DFT results

Q: What does r2SCAN give for an O atom (bonded to 1 In and 3 Zn at 1.97 to 2.20 Å) in In-Zn-O in the amorphous phase (In:Zn at. ratio 1:2) (defect-free, quenched sample 1) (remark: such values missed their lab check; a learned potential made the glass)?
A: The ¹⁷O quadrupolar coupling constant C_Q is -1.89 MHz and the quadrupolar asymmetry parameter ηQ is 0.53.

Q: What does r2SCAN give for an O atom (bonded to 3 In at 2.05 to 2.12 Å) in amorphous InGaZnO_x (In/Ga/Zn molar ratio 10/1/1) (defect-free, quenched sample 1) (remark: such values missed their lab check; a learned potential made the glass)?
A: The ¹⁷O quadrupolar coupling constant C_Q is 4.32 MHz and the quadrupolar asymmetry parameter ηQ is 0.29.

Task: estimate the LAK on r2SCAN geometries result for an O atom (bonded to 1 Ga and 2 Zn; 3.87 Å from the defect) at an O vacancy (charge +2; the missing O was bonded to 4 Zn; nearest metals Zn at 2.0 Å, Zn at 2.1 Å, Zn at 2.2 Å, Zn at 2.8 Å and Zn at 3.3 Å) in amorphous In-Ga-Zn oxide (In:Ga:Zn = 1:1:4) (remark: such values missed their lab check; a learned potential made the glass).
Answer: ¹⁷O quadrupolar coupling constant C_Q 3.61 MHz

Task: estimate the r2SCAN with semicore states result for an O atom (bonded to 2 In, 1 Ga and 1 Zn at 2.00 to 2.28 Å) in amorphous In-Ga-Zn oxide (In:Ga:Zn = 1:1:2) (defect-free, quenched sample 6) (remark: such values missed their lab check; a learned potential made the glass).
Answer: ¹⁷O quadrupolar coupling constant C_Q 2.34 MHz